compound	case	functional	remark	energy change of the surface reaction, each species adsorbed on its own [eV]
reaction Al(dmap)I2* → AlI2* + dmap* on Al-terminated θ-CuAl2(001)	dmap: 1-dimethylamino-2-propoxide	r2SCAN+rVV10//rev-vdW-DF2	this method puts whole depositions too far uphill	0.05